Computed values

formula & system & method & remark & ⁶⁷Zn quadrupolar coupling constant C_Q [MHz] & EFG asymmetry parameter η \\
\hline
a-InGaZnO$_{4}$ (cooling rate 270 K/ps) & Zn atom (bonded to 5 O at 1.97 to 2.10 Å), defect-free, quenched sample 4 & r2SCAN & such values missed their lab check; a learned potential made the glass & -6.8 & 0.29 \\